- H interstitial in an amorphous In-Ta mixed oxide (In:Ta = 5:1 by moles of metal), charge -1, as a hydroxyl whose O is bonded to In at 2.16 Å, Ta at 2.18 Å, with the next O 1.93 Å from H: DFT-r2SCAN (remark: a learned potential made the glass; this method's wavenumbers just missed their lab check) O-H stretching frequency in the harmonic approximation 3508 cm⁻¹, O–H bond distance 0.974 angstrom, net atomic charge of H from Bader analysis 0.58 e